## Mg6SiSnGe (Imm2)
PBE results
remark: doubtful: it includes the strain energy of another functional's geometry
Mg₆SiGe₂–Mg₆SiSn₂ mixing energy (Immm endmembers as reference): 6.165 meV per atom